[DFT-PBEsol] CuZrF6(100) in C2/m, No. 12, 8.6 Å thick layer: workfunction = 7.80 eV